First-principles data

Calculations on cubic TiGaAcSrO6 (space group F-43m, No. 216) (gap: own, wavelength: 266, thickness: 500) with r2SCAN with independent particles and PBE0's gap, at 266 nm yield an index of refraction at λ = 266 nm (if hν is below the direct bandgap) of 2.27 and a refractive-index anisotropy Δn at 266 nm (when below the direct energy gap) of 0.000. Calculations on orthorhombic Li2ZnAl2C5N10 (space group C222, No. 21) (gap: own, wavelength: 266, thickness: 500) with r2SCAN with independent particles and B3LYP's gap, at 266 nm yield an index of refraction at λ = 266 nm (if hν is below the direct bandgap) of 1.90 and a refractive-index anisotropy Δn at 266 nm (when below the direct energy gap) of 0.795.